First-principles data

| formula | case | method | remark | min. Cu-Cu bond distance [angstrom] | upper end of the Cu–Cu bond-length range [angstrom] | copper–silicon bond distance to the adsorbate [angstrom] |
|---|---|---|---|---|---|---|
| Cu(100) (clean surface) | surface Cu atom (bonded to 8 Cu, and to Si of the adsorbate; level with the adsorbate-free surface's top heavy atom; one of 2 alike) beside reacted Si2Cl6 (split into Cl5Si2 (on Cu) and Cl (on Cu)), coverage 0.99 per nm² | r2SCAN+rVV10 | other products may be lower | 2.45 | 2.57 | 2.40 |